Computed values

compound; symmetry; method; volume [Å³ per atom]
AuBiK2; Cmcm, No. 63; PBEsol+D3(BJ); 31